| compound | system | theory | remark | result |
|---|---|---|---|---|
| free pair of neutral nickel and krypton atoms | lowest electronic state located, positive if the negative end points away from Kr | scalar-relativistic r²SCAN | - | electric dipole moment at an internuclear distance of 0.6 Å 0.37 D; electric dipole moment at an internuclear distance of 0.7 Å 1.25 D; electric dipole moment at an internuclear distance of 0.8 Å 2.07 D; electric dipole moment at an internuclear distance of 0.9 Å 0.57 D; electric dipole moment at an internuclear distance of 1 Å -0.61 D; electric dipole moment at an internuclear distance of 1.1 Å -1.25 D |
| gaseous AuMe(SMe2) | - | PBE0-D3(BJ) | - | dipole moment of the molecule, μ 5.15 D; E(HOMO) -6.42 eV; calculated energy difference between the LUMO and the HOMO 5.92 eV; ZPE 297.2 kJ/mol; standard-state entropy at 298 K 402 J/(mol K); harmonic ν̃ of the most intense IR band 3032 cm-1 |
| gaseous Mn(MeCp)(CO)3 | name: tricarbonyl(methylcyclopentadienyl)manganese | ωB97M-V without VV10//ωB97X-D3(BJ) | - | permanent dipole moment (PDM) 3.15 D |
| free pair of neutral bromine and silver atoms | lowest electronic state located, positive if the negative end points away from Ag | scalar-relativistic r²SCAN | - | electric dipole moment at an internuclear distance of 0.3 Å -2.19 D; electric dipole moment at an internuclear distance of 0.35 Å 1.35 D; electric dipole moment at an internuclear distance of 0.4 Å -1.96 D; electric dipole moment at an internuclear distance of 0.45 Å 1.21 D; electric dipole moment at an internuclear distance of 0.5 Å 1.28 D; electric dipole moment at an internuclear distance of 0.6 Å -0.57 D |
| an isolated pair of neutral Ga and Sr atoms | lowest electronic state found, positive if the Sr end is positive | scalar-relativistic r²SCAN | - | electric dipole moment at an internuclear distance of 0.6 Å 4.63 D; electric dipole moment at an internuclear distance of 0.7 Å 3.96 D; electric dipole moment at an internuclear distance of 0.8 Å 4.37 D; electric dipole moment at an internuclear distance of 0.9 Å 5.86 D; electric dipole moment at an internuclear distance of 1 Å 6.26 D; electric dipole moment at an internuclear distance of 1.1 Å 6.57 D |
| gaseous SiCl2(NHMe2) | name: dichloro(dimethylamine)silicon | ωB97M-V without VV10//ωB97X-D3(BJ) | - | permanent dipole moment (PDM) 6.05 D |
| gaseous InCl2(OEt) | name: dichloro(ethoxo)indium | ωB97M-V without VV10//ωB97X-D3(BJ) | - | permanent dipole moment (PDM) 1.85 D |
| gaseous RhHBr2 | - | PBE0-D3(BJ) | a ground state's spin is unsure | dipole moment of the molecule, μ 2.41 D; E(HOMO) -7.43 eV; calculated energy difference between the LUMO and the HOMO 3.19 eV; ZPE 24.0 kJ/mol; standard-state entropy at 298 K 332 J/(mol K); harmonic ν̃ of the most intense IR band 318 cm-1 |
| gaseous Zr(GeH3)(NMe2)3 | - | PBE0-D3(BJ) | - | dipole moment of the molecule, μ 4.47 D; E(HOMO) -6.18 eV; calculated energy difference between the LUMO and the HOMO 5.71 eV; ZPE 699.8 kJ/mol; standard-state entropy at 298 K 591 J/(mol K); harmonic ν̃ of the most intense IR band 2041 cm-1 |
| an isolated pair of neutral Be and Rh atoms | lowest electronic state found, positive if the Rh end is positive | scalar-relativistic r²SCAN | - | electric dipole moment at an internuclear distance of 0.125 Å -0.67 D; electric dipole moment at an internuclear distance of 0.15 Å -0.71 D; electric dipole moment at an internuclear distance of 0.2 Å -0.68 D; electric dipole moment at an internuclear distance of 0.25 Å -0.47 D; electric dipole moment at an internuclear distance of 0.3 Å -0.32 D; electric dipole moment at an internuclear distance of 0.35 Å -0.38 D |
| gaseous SiF3(SH) | name: trifluoro(sulfanyl)silane | ωB97M-V without VV10//ωB97X-D3(BJ) | - | permanent dipole moment (PDM) 1.58 D |
| gaseous PtCl(CO)2 | - | ωB97X-D3(BJ) | - | electric dipole magnitude 3.62 D |
| gaseous Cr(CO)5(PF3) | - | PBE0-D3(BJ) | - | dipole moment of the molecule, μ 0.09 D; E(HOMO) -7.51 eV; calculated energy difference between the LUMO and the HOMO 6.03 eV; ZPE 143.2 kJ/mol; standard-state entropy at 298 K 540 J/(mol K); harmonic ν̃ of the most intense IR band 2096 cm-1 |
| gaseous Ru(CO)3(CNMe) | name: tricarbonyl(methyl isocyanide)ruthenium | ωB97M-V without VV10//ωB97X-D3(BJ) | - | permanent dipole moment (PDM) 6.64 D |
| free pair of neutral helium and gold atoms | lowest electronic state located, positive if the negative end points away from Au | scalar-relativistic r²SCAN | - | electric dipole moment at an internuclear distance of 0.1 Å -0.33 D; electric dipole moment at an internuclear distance of 0.125 Å -0.32 D; electric dipole moment at an internuclear distance of 0.15 Å -0.33 D; electric dipole moment at an internuclear distance of 0.2 Å -0.39 D; electric dipole moment at an internuclear distance of 0.25 Å -0.47 D; electric dipole moment at an internuclear distance of 0.3 Å -0.57 D |
| gaseous Zr(NH2)2 | name: diamidozirconium | ωB97M-V without VV10//ωB97X-D3(BJ) | a ground state's spin is unsure; spin-contaminated | permanent dipole moment (PDM) 0.67 D |